Calculations on an O atom (bonded to 2 In, 1 Ga and 1 Zn; 2.77 Å from the defect) at an O vacancy holding one H (charge +1; as H on metal; the missing O was bonded to 2 In and 1 Zn; nearest metals In at 1.7 Å, In at 2.4 Å, Ga at 3.1 Å, Zn at 3.3 Å and In at 3.6 Å) in low-density amorphous InGaZnO4 (4.75 g/cm³) with r²SCAN (remark: such values missed their lab check; a learned potential made the glass) yield an oxygen-17 quadrupolar coupling C_Q of 3.19 MHz and an EFG asymmetry parameter η of 0.53.

Calculations on anatase TiO2 with 1 Mg for Ti and 2 Ta for Ti in 16 formula units (lowest arrangement found, stress-free, space group P-4m2) with DD-PBE0 on r2SCAN+rVV10 geometries (remark: not checked against measurements) yield a calculated E_gap of 3.7 eV.

With LAK, we obtain for Pt7Cu (Fm-3m) (r2SCAN structure) an areal ballistic conductance for transport normal to the (001) plane of 1.47 ×10¹⁵ S/m², an areal ballistic conductance for transport normal to the (110) plane of 1.46 ×10¹⁵ S/m² and an areal ballistic conductance for transport normal to the (111) plane of 1.38 ×10¹⁵ S/m².

With GGA-PBEsol, we obtain for the band of the O-H stretch of OH bonded to Si (2 modes per cell) at the reacting site before the step O-H* + GaMe3 → O-GaMe2* + CH4 on (101) surface of α-cristobalite SiO2 with 4.9 Q³ silanols/nm² (1.6 nm² cell) (remark: not checked against measurements; rough, from few k-points) an infrared intensity per cell, sum of the two in-plane polarizations of 790 km/mol.